Simulation summary

Formula	Symmetry	Functional	Result
BaPbCu2F8	I422	r2SCAN meta-GGA	in-plane electron effective mass m*_ab 32 m0
triclinic Fe₃F₈·2H₂O	No. 2	r²SCAN+U	second-order elastic constant C45 -5.9 GPa; second-order elastic constant C46 1.0 GPa; second-order elastic constant C56 1.4 GPa
orthorhombic FeC₆N₂H₄Br₂	No. 26	r²SCAN+rVV10 shifted to the HSE06 gap	n_a(589 nm) 1.77; index of refraction along b at a wavelength of 589 nm 2.16; index of refraction along c at a wavelength of 589 nm 2.51
Ru3Al2Si3	P-1	r2SCAN meta-GGA	⟨V_Bader⟩(Ru) 20.4 Å³; ⟨V_Bader⟩(Al) 6.2 Å³; ⟨V_Bader⟩(Si) 12.5 Å³
Ba2Mg5Ag4	Fmmm	r2SCAN meta-GGA	CIELAB lightness 86; CIE a* 1; CIE 1976 b* coordinate 3; chroma in the CIE L*a*b* colour space 3
UCuGa	P63/mmc	r2SCAN meta-GGA	D_calc 11.7 g/cm3
orthorhombic Zr₄MnN₂	No. 63	r2SCAN meta-GGA	average net Bader charge per Zr atom 1.39 e; average net Bader charge per Mn atom -1.71 e; average net Bader charge per N atom -1.93 e
Ta6WRu5	Immm	r2SCAN meta-GGA	volume 15.9 Å³/atom
triclinic C₁₃H₁₄FeO₅	No. 2	r²SCAN+rVV10	2p-projected electron count per O site in the occupied bands 4.4; oxygen 2p band centre (filled states only, valence band top at zero) -5.35 eV
hexagonal Nb₃B₂As	No. 194	r2SCAN meta-GGA	interband contribution to ε_2 at 0.5 eV 52; interband contribution to ε_2 at 0.75 eV 49; interband contribution to ε_2 at 1 eV 38; interband contribution to ε_2 at 1.25 eV 28; interband contribution to ε_2 at 1.5 eV 22; interband contribution to ε_2 at 2 eV 20
orthorhombic Sc₅PtAu₂	No. 55	r2SCAN meta-GGA	interband contribution to ε_2 at 3 eV 10; interband contribution to ε_2 at 5 eV 7.9
triclinic Sr₂InS₄	No. 2	HSE06 hybrid DFT	computed minimum direct band gap 2.76 eV; computed E_gap with SO coupling 2.76 eV